compound	space group	case	theory	remark	result	experimental value
Zr₂Hf₂GeSi	C2, no. 5	-	SG4	-	density of states within about 0.4 eV of the Fermi energy 0.531 states/eV per atom; excess enthalpy over a mechanical mixture of I422 Hf₄GeSi and I422 Zr₄GeSi 1.809 meV/atom	-
V2CrMo2	I4mm	-	DFT (PBEsol)	-	density of states within about 0.4 eV of the Fermi energy 0.681 states/eV per atom; highest Gamma-point phonon wavenumber of the calculated cell 313.9 1/cm; excess enthalpy over a mechanical mixture of I4/mmm V₂Cr₃ and I4/mmm V₂Mo₃ 27.11 meV/atom	-
InTlS	P3m1, no. 156	-	SCAN+rVV10	doubtful	density of states within about 0.4 eV of the Fermi energy 0.215 states/eV per atom	-
VZr₅C₆	P3̄m1, no. 164	in the Ta₅VC₆ lattice	HSEsol	-	density of states within about 0.4 eV of the Fermi energy 0.185 states/eV per atom	-
Ir₂SrGe₂	Fmmm, no. 69	-	MS-PBEl	-	density of states within about 0.4 eV of the Fermi energy 0.266 states/eV per atom	-
Ir₃Mo	Pm3̄m, no. 221	-	r²SCAN-L	-	density of states within about 0.4 eV of the Fermi energy 0.838 states/eV per atom	-
LaSi2	P6/mmm	-	r²SCAN+SOC	-	density of states within about 0.4 eV of the Fermi energy 0.590 states/eV per atom	-
SnGaZn₂Au₄La₂	C222, no. 21	-	DFT (PBEsol)	-	density of states within about 0.4 eV of the Fermi energy 0.556 states/eV per atom; highest Gamma-point phonon wavenumber of the calculated cell 191.9 1/cm; excess enthalpy over a mechanical mixture of I4̄m2 LaAu₂ZnGa and I4̄m2 LaAu₂ZnSn -0.061 meV/atom	-
Mo₃Ti₃C₄N₂	P4mm, no. 99	in the Ti₃Ta₃C₄N₂ lattice	r2SCAN meta-GGA	-	density of states within about 0.4 eV of the Fermi energy 0.491 states/eV per atom	-
TiNbS	P4/nmm	-	r²SCAN+D3(BJ)	-	density of states within about 0.4 eV of the Fermi energy 0.590 states/eV per atom; highest Gamma-point phonon wavenumber of the calculated cell 360.9 1/cm	-
Mn₂BaSb₂O	P4/mmm, no. 123	-	AM05	-	density of states within about 0.4 eV of the Fermi energy 0.631 states/eV per atom; largest local magnetic moment (spin contribution) 3.205 Bohr magnetons	-
Au₂Ru₃OsSc₆	I4mm, no. 107	-	r2SCAN meta-GGA	-	density of states within about 0.4 eV of the Fermi energy 0.397 states/eV per atom; highest Gamma-point phonon wavenumber of the calculated cell 321.4 1/cm; excess enthalpy over a mechanical mixture of P4/mmm Sc₃Ru₂Au and P4/mmm Sc₃Os₂Au -1.523 meV/atom	-
Rh3Pt3Au2Zn4	I4/mmm	-	r2SCAN meta-GGA	-	density of states within about 0.4 eV of the Fermi energy 0.635 states/eV per atom; highest Gamma-point phonon wavenumber of the calculated cell 240.7 1/cm; excess enthalpy over a mechanical mixture of P4/mmm Pt₃AuZn₂ and P4/mmm Rh₃AuZn₂ -14.37 meV/atom	-
Sn₃Ge₃Pb₂	R3m, no. 160	-	rev-vdW-DF2	-	density of states within about 0.4 eV of the Fermi energy 0.178 states/eV per atom	-
Co₄W₂NbZrTa₄	Amm2, no. 38	(001)-plane biaxial strain: +0.75%	r²SCAN+SOC	-	density of states within about 0.4 eV of the Fermi energy 0.871 states/eV per atom; total energy per atom referenced to zero strain 1.609 meV/atom; mean in-plane normal stress in the tension-positive convention 2.136 GPa	-
SnY	P2₁/m, no. 11	-	DFT-LDA	-	density of states within about 0.4 eV of the Fermi energy 0.539 states/eV per atom	-
CaGeIn₄Se₈	R3m, no. 160	in the CaGeIn₄S₈ lattice	r2SCAN meta-GGA	doubtful: a control may not isolate what it is meant to, or may not be quite as described	density of states within about 0.4 eV of the Fermi energy 0.135 states/eV per atom	-
Ta₂HfSnS₈	P2/m, no. 10	-	vdW-DF-C09	-	density of states within about 0.4 eV of the Fermi energy 0.365 states/eV per atom	-
AgPd₃Zr₂	P4mm, no. 99	-	DFT-LDA	-	density of states within about 0.4 eV of the Fermi energy 0.454 states/eV per atom	-
MoMgS₄	P2/c, no. 13	-	DFT (PBEsol)	-	density of states within about 0.4 eV of the Fermi energy 0.271 states/eV per atom	-
Ni₂Fe₃	I4/mmm, no. 139	-	DFT-LDA	-	density of states within about 0.4 eV of the Fermi energy 1.118 states/eV per atom; spin polarization ratio near the Fermi energy 3.75 %; largest local magnetic moment (spin contribution) 2.364 Bohr magnetons	Fe0.6Ni0.4 (alloy, Fm-3m): ordered moment 2.44 μB (polycrystal, for Fe, 298 K, disordered, neutron scattering)
Ga₂ZnHf	C2/m, no. 12	-	N12	-	density of states within about 0.4 eV of the Fermi energy 0.277 states/eV per atom	-
AlHf₂Si₂	C2/m, no. 12	-	vdW-DF-cx	-	density of states within about 0.4 eV of the Fermi energy 0.407 states/eV per atom	-
Sn₄In₂Pd₃Ni₃	Imm2, no. 44	-	r2SCAN meta-GGA	-	density of states within about 0.4 eV of the Fermi energy 0.373 states/eV per atom; highest Gamma-point phonon wavenumber of the calculated cell 238.2 1/cm; excess enthalpy over a mechanical mixture of P6/mmm Ni₃InSn₂ and P6/mmm Pd₃InSn₂ 27.54 meV/atom	-